| Compound | Symmetry | Case | Method | Remark | Result | experimental value |
|---|---|---|---|---|---|---|
| AlGaInP3 | Cm, no. 8 | - | GGA-PBEsol | without LO-TO splitting | top zone-centre optical mode 424 cm-1 | - |
| AlGaP2 | P-4m2, no. 115 | - | GFN1-xTB (tight binding) | - | elastic stiffness coefficient c44 47.47 GPa; Poisson's ratio (Hill) 0.271; longitudinal acoustic velocity (polycrystalline average) 6.298 km s⁻¹; polycrystalline transverse sound velocity 3.531 km s⁻¹; θD from the mean sound velocity 418.1 K | - |
| HfWN2 | P-6m2 | - | GGA-PBE | - | electronic DOS in a window of about ±0.4 eV centered on the Fermi energy 0.292 states/eV per atom | - |
| AlGa2In2Sb3As2 | Cm, no. 8 | - | PBEsol+D3(BJ) | doubtful: it includes the strain energy of another functional's geometry | enthalpy of mixing ΔH_mix from the Cm end members In2Ga2AlSb5 and In2Ga2AlAs5 15.53 meV atom⁻¹ | - |
| PtCu | P4/mmm, no. 123 | - | r²SCAN | - | V/N 13.5 Å^3/atom | - |
| NbWS3Se | Cm | sheet, 1 layer | LDA | doubtful | WF 5.86 eV | - |
| Mn2BaSb2 | I4/mmm, no. 139 | - | GGA-PBE | not the ground state | net magnetization 1.41 μ_B/atom | - |
| AlGa2YN4 | P2/m, no. 10 | - | LAK | - | electron band mass 0.19 m₀ | - |
| rock-salt NaBr | Fm-3m, no. 225 | (110) surface, 4.3 Å slab | SCAN | doubtful: it includes the strain energy of another functional's geometry | surface energy σ 0.28 J/m2 | NaBr (Fm-3m): surface energy 0.178 J/m² ((001) face, extrapolated to 0 K, cleavage or contact angle) |
| MgSnSTe | R3m | (11-20) surface, 18.3 Å film | LDA | - | surface energy σ 0.52 J/m2 | - |
| MoVN2 | P-3m1, no. 164 | (10-10) surface, 7.3 Å slab | GGA-PBE | - | surface energy σ 2.07 J/m2 | - |
| ZrSi2N4 | P21/m, no. 11 | - | MACE-MPA-0+D3(BJ) (machine-learned potential) | - | V/N 12.3 Å^3/atom | - |